First-principles data

crystal, symmetry, system, method, remark, result, experimental value
In7AlP3Sb5, P3m1, +0.8% biaxial strain in the (0001) plane, DFT-PBEsol, -, unit-cell edge length a 4.416 Å; c-axis length 28.79 Å; calculated density 5.234 g/cm³; average nearest-neighbor distance ⟨d_NN⟩ 2.646 Å; shortest Sb–neighbor distance in the first coordination shell 2.756 Å; maximum distance from Sb to its first-shell neighbors 2.828 Å, -
Sn3S2Se4, C2/m, +0.5% biaxial strain in the (100) plane, PBE+D3(BJ), -, unit-cell edge length a 13.50 Å; length of lattice vector b 3.801 Å; c-axis length 8.905 Å; calculated density 5.512 g/cm³; average nearest-neighbor distance ⟨d_NN⟩ 2.650 Å; shortest Sn–neighbor distance in the first coordination shell 2.598 Å, -
FeNi2Ge, P4/mmm, -1% biaxial strain in the (001) plane, DFT-PBEsol, not the ground state, unit-cell edge length a 3.495 Å; c-axis length 3.620 Å; calculated density 9.232 g/cm³; average nearest-neighbor distance ⟨d_NN⟩ 2.471 Å; shortest Ni–neighbor distance in the first coordination shell 2.471 Å; maximum distance from Ni to its first-shell neighbors 2.516 Å, -
ordered Sn0.4375Ge0.125Si0.4375, P3m1, -, DFT-r2SCAN, -, unit-cell edge length a 4.192 Å; c-axis length 27.84 Å; calculated density 4.596 g/cm³; average nearest-neighbor distance ⟨d_NN⟩ 2.529 Å, -
Na8CrAs4, Fd-3m, -, DFT-PBE, -, unit-cell edge length a 13.77 Å, -
TaSiC2, P3m1, +0.5% biaxial strain in the (0001) plane, DFT-PBE, -, unit-cell edge length a 3.237 Å; c-axis length 16.52 Å; calculated density 7.742 g/cm³; average nearest-neighbor distance ⟨d_NN⟩ 1.971 Å; shortest Ta–neighbor distance in the first coordination shell 2.048 Å; maximum distance from Ta to its first-shell neighbors 2.167 Å, -
Fe3Co5, Pmm2, -, DFT-PBE, -, unit-cell edge length a 2.823 Å; length of lattice vector b 4.005 Å; c-axis length 8.029 Å; calculated density 8.456 g/cm³; average nearest-neighbor distance ⟨d_NN⟩ 2.425 Å, -
LaScSi2O7, C2, -, DFT-r2SCAN, -, unit-cell edge length a 6.941 Å; length of lattice vector b 8.808 Å; c-axis length 4.675 Å; calculated density 4.156 g/cm³; average nearest-neighbor distance ⟨d_NN⟩ 1.734 Å; conventional unit-cell parameter β 100.3 degrees, -
Cd2ZnTe3, Imm2, -, DFT-PBEsol, -, unit-cell edge length a 4.478 Å; length of lattice vector b 13.46 Å; c-axis length 6.367 Å; calculated density 5.823 g/cm³; average nearest-neighbor distance ⟨d_NN⟩ 2.691 Å; shortest Zn–neighbor distance in the first coordination shell 2.627 Å, -
KScPb2O6, Amm2, -, DFT-r2SCAN, -, unit-cell edge length a 8.438 Å; length of lattice vector b 5.890 Å; c-axis length 6.150 Å; calculated density 6.459 g/cm³; average nearest-neighbor distance ⟨d_NN⟩ 2.169 Å, -
SnO2, C2, -, DFT-PBEsol, -, unit-cell edge length a 8.695 Å; length of lattice vector b 14.13 Å; c-axis length 5.746 Å; calculated density 3.100 g/cm³; average nearest-neighbor distance ⟨d_NN⟩ 1.948 Å; conventional unit-cell parameter β 113.8 degrees, "SnO2 (cassiterite, P42/mnm): density = 7 g/cm³ (synthetic)"
ordered Ta0.25Nb0.75N, Pmm2, -, DFT-PBE, -, unit-cell edge length a 2.911 Å; length of lattice vector b 2.912 Å; c-axis length 10.32 Å; calculated density 9.783 g/cm³; average nearest-neighbor distance ⟨d_NN⟩ 2.225 Å, -
Zn3SiTe, Pmmm, -, DFT (LDA), -, unit-cell edge length a 3.761 Å; length of lattice vector b 4.760 Å; calculated density 5.703 g/cm³; average nearest-neighbor distance ⟨d_NN⟩ 2.467 Å, -
ordered Hf0.25Zr0.75O2, R-3m, -, DFT-PBE, -, unit-cell edge length a 3.611 Å; c-axis length 35.38 Å; calculated density 7.234 g/cm³; average nearest-neighbor distance ⟨d_NN⟩ 2.205 Å, -
LuYOsAg, F-43m, -, DFT-PBEsol, -, unit-cell edge length a 6.826 Å; calculated density 11.73 g/cm³; average nearest-neighbor distance ⟨d_NN⟩ 2.956 Å, -
Ba2TiSnO6, Pmm2, +1.5% biaxial strain in the (001) plane, DFT-PBE, -, unit-cell edge length a 4.159 Å; length of lattice vector b 8.263 Å; c-axis length 4.128 Å; calculated density 6.289 g/cm³; average nearest-neighbor distance ⟨d_NN⟩ 2.158 Å; shortest Ti–neighbor distance in the first coordination shell 1.817 Å, -
Sc2InAl3N6, Amm2, -1% biaxial strain in the (001) plane, DFT-PBE, -, unit-cell edge length a 4.348 Å; length of lattice vector b 4.352 Å; c-axis length 13.04 Å; calculated density 4.978 g/cm³; average nearest-neighbor distance ⟨d_NN⟩ 2.069 Å; strain component in the direction normal to (001) 0.913 %, -
PtPdSi2, Pmn2_1, -3% biaxial strain in the (001) plane, DFT (LDA), -, unit-cell edge length a 3.421 Å; length of lattice vector b 5.376 Å; c-axis length 6.148 Å; calculated density 10.51 g/cm³; average nearest-neighbor distance ⟨d_NN⟩ 2.397 Å; shortest Pd–neighbor distance in the first coordination shell 2.393 Å, -
In5AlP5As, P3m1, +0.8% uniaxial strain along [1-100], DFT-PBEsol, -, unit-cell edge length a 4.153 Å; c-axis length 20.23 Å; calculated density 4.593 g/cm³; average nearest-neighbor distance ⟨d_NN⟩ 2.507 Å; shortest In–neighbor distance in the first coordination shell 2.538 Å; maximum distance from In to its first-shell neighbors 2.621 Å, -
Ca2FeSbO6, P2_1/m, -, PBE+U, -, unit-cell edge length a 5.488 Å; length of lattice vector b 7.792 Å; c-axis length 5.652 Å; conventional unit-cell parameter β 90.10 degrees, -
Cd2STe, P3m1, +2% biaxial strain in the (0001) plane, DFT-PBEsol, -, unit-cell edge length a 4.433 Å; c-axis length 7.020 Å; calculated density 5.343 g/cm³; average nearest-neighbor distance ⟨d_NN⟩ 2.613 Å; shortest Te–neighbor distance in the first coordination shell 2.770 Å; maximum distance from Te to its first-shell neighbors 2.819 Å, -
TaWC2, Pmm2, +2% biaxial strain in the (001) plane, DFT-r2SCAN, -, unit-cell edge length a 2.914 Å; length of lattice vector b 3.039 Å; c-axis length 5.096 Å; calculated density 14.31 g/cm³; average nearest-neighbor distance ⟨d_NN⟩ 2.237 Å; shortest C–neighbor distance in the first coordination shell 2.208 Å, -
rhombohedral graphite (C), R-3m, -0.75% biaxial strain in the (0001) plane, rev-vdW-DF2, -, unit-cell edge length a 2.447 Å; c-axis length 9.959 Å; calculated density 2.317 g/cm³; average nearest-neighbor distance ⟨d_NN⟩ 1.413 Å; shortest C–neighbor distance in the first coordination shell 1.413 Å; maximum distance from C to its first-shell neighbors 1.413 Å, "unstrained C (graphite, rhombohedral, R-3m): a = 2.46, c = 10.06 Å; unstrained C (hexagonal, P63/mmc): density = 2.25 g/cm³ (293 K)"
PbSi3C2Ge2, Cmm2, -2% uniaxial strain along [001], DFT-r2SCAN, -, unit-cell edge length a 6.379 Å; length of lattice vector b 7.955 Å; c-axis length 5.264 Å; calculated density 5.728 g/cm³; average nearest-neighbor distance ⟨d_NN⟩ 2.104 Å; shortest Pb–neighbor distance in the first coordination shell 2.501 Å, -
WCu5, P6_322, at 6 GPa, DFT-r2SCAN, -, unit-cell edge length a 4.426 Å; c-axis length 8.485 Å; calculated density 11.57 g/cm³; average nearest-neighbor distance ⟨d_NN⟩ 2.539 Å; shortest W–neighbor distance in the first coordination shell 2.555 Å; maximum distance from W to its first-shell neighbors 2.589 Å, -
Pd2Ni2GeSi3, Pm, -, DFT-PBEsol, -, unit-cell edge length a 5.401 Å; length of lattice vector b 3.420 Å; c-axis length 5.883 Å; calculated density 7.442 g/cm³; average nearest-neighbor distance ⟨d_NN⟩ 2.349 Å; conventional unit-cell parameter β 90.03 degrees, -
Ti3NbSi2Ge2, Pmmm, at 8 GPa, DFT-r2SCAN, -, unit-cell edge length a 3.586 Å; length of lattice vector b 4.412 Å; c-axis length 7.456 Å; calculated density 6.166 g/cm³; average nearest-neighbor distance ⟨d_NN⟩ 2.577 Å; shortest Ti–neighbor distance in the first coordination shell 2.553 Å, -
InGaPAs, R3m, +1.5% uniaxial strain along [0001], DFT-PBEsol, -, unit-cell edge length a 4.055 Å; c-axis length 20.42 Å; calculated density 4.974 g/cm³; average nearest-neighbor distance ⟨d_NN⟩ 2.481 Å; shortest Ga–neighbor distance in the first coordination shell 2.451 Å; maximum distance from Ga to its first-shell neighbors 2.461 Å, -
Sr2TaSnO6, P4/mmm, at 5 GPa, DFT-PBE, "doubtful: the k-mesh, or the interpolation on it, may be too coarse", unit-cell edge length a 4.067 Å; c-axis length 8.215 Å; calculated density 6.976 g/cm³; average nearest-neighbor distance ⟨d_NN⟩ 2.187 Å; shortest Ta–neighbor distance in the first coordination shell 1.988 Å; maximum distance from Ta to its first-shell neighbors 2.034 Å, -
Au4In3Sn, Pmm2, -3% biaxial strain in the (010) plane, DFT-PBE, -, unit-cell edge length a 3.721 Å; length of lattice vector b 4.537 Å; c-axis length 10.33 Å; calculated density 11.91 g/cm³; average nearest-neighbor distance ⟨d_NN⟩ 2.780 Å; shortest Sn–neighbor distance in the first coordination shell 2.798 Å, -
MnFePt2Ni4, C2/m, +2.25% uniaxial strain along [001], DFT-PBE, -, unit-cell edge length a 8.976 Å; length of lattice vector b 5.314 Å; c-axis length 5.331 Å; calculated density 11.94 g/cm³; average nearest-neighbor distance ⟨d_NN⟩ 2.608 Å; shortest Fe–neighbor distance in the first coordination shell 2.608 Å, -
CrZrCN, R3m, -, DFT-PBEsol, not the ground state, unit-cell edge length a 3.142 Å; c-axis length 14.60 Å; calculated density 6.753 g/cm³; average nearest-neighbor distance ⟨d_NN⟩ 2.136 Å; shortest C–neighbor distance in the first coordination shell 2.077 Å; maximum distance from C to its first-shell neighbors 2.282 Å, -